Compound & Case & Method & Remark & Binding energy E$_{b}$ of the oxygen 1s level with respect to the vacuum level of the surface without adsorbates (calibrated to one measured line) [eV] & XPS chemical shift of O 1s from the substrate component [eV] \\
\hline
amorphous HfO$_{2}$ with a surface OH density of 6.7 nm⁻² & surface O atom (bonded to H and Hf, and to Ga of the adsorbate; donating an H bond to O; 1.3 Å below the adsorbate-free surface's top heavy atom) beside intact adsorbed GaEt3, surface coverage 0.84 nm⁻² & PBEsol ΔSCF on r2SCAN+rVV10 geometries & its lab check passed, but had no case like this; one small patch, and a learned potential made the glass & 535.62 & 1.11 \\
α-cristobalite SiO$_{2}$ (101) with silanol number α$_{OH}$ = 4.9 nm⁻² (single silanols) & O atom (in C7H9O2Si; bonded to H and Si; accepting an H bond from O, donating an H bond to O) of the adsorbed product of the step O-SiPh(OMe)2* + H2O → O-SiPh(OH)(OMe)* + MeOH (earlier: SiPh(OMe)3 binds at O-H and loses OMe as MeOH), surface coverage 0.61 nm⁻² & HSE06 ΔSCF on r2SCAN+rVV10 geometries & its lab check passed, but had no case like this; the product may have lower forms & 538.36 & 0.41 \\
hydroxylated α-Al2O3(0001), with 15.3 bridging OH per nm² & surface O atom (bonded to 2 Al, and to Hf of the adsorbate; level with the adsorbate-free surface's top heavy atom; one of 3 alike) beside the adsorbed product of the step O-H* + (O)2HfCl2* → (O)3HfCl* + HCl (earlier: HfCl4 binds at O-H and loses Cl as HCl, then the grafted group loses Cl as HCl to another O-H), coverage 0.73 per nm² & HSE06 ΔSCF on r2SCAN+rVV10 geometries & its lab check passed, but had no case like this; the product may have lower forms & 534.28 & 0.13 \\